PBE gives AgCrSSe (space group R3m) (at 3 GPa) a volume strain εV of -3.842 %.
HSE06 gives α-PbO2 (space group Pbcn) (remark: doubtful: the step to a band edge, which was taken from another method's bands, may not hold here) a theoretical bandgap energy of 0.0 eV. As measured, PbO2 (β, P42/mnm) has an optical gap of 1.7 eV.
PBE gives ordered ZnS₀.₅Se₀.₅ (space group P3m1) (+3% biaxial strain in the (0001) plane) a lowest zone-centre optic mode frequency (negative when imaginary) of 59.10 cm⁻¹, a mean high-frequency relative permittivity of 6.591 and a long-wavelength refractive index n∞ averaged over polarisation directions of 2.567.
vdW-DF-cx predicts that Hf5SiN8 (space group R-3m) has an effective mass of electrons of 0.34 mₑ.
r2SCAN+rVV10 predicts that Pb4Sb2S5Te2 (space group R-3m) (-2.4% uniaxial strain along [1-100], other dimensions held) (remark: doubtful) has an effective mass of electrons of 0.12 mₑ.
PBEsol gives NaLiLa₂Hf₄O₁₂ (space group P1) a ΔHf of -3.4 eV atom⁻¹.
PET-OMat-S (machine-learned potential) gives tungsten molybdenum silicide (W₂MoSi₆) (space group C222) (-1.2% biaxial strain in the (100) plane) an elastic strain energy of 5.501 meV per atom and a mean in-plane stress σ∥ (positive = tensile) of -5.630 GPa.
PBE gives ordered Sc₀.₈In₀.₂N (space group R-3m) (+0.8% biaxial strain in the (0001) plane) an out-of-plane strain normal to (0001) of -0.368 %.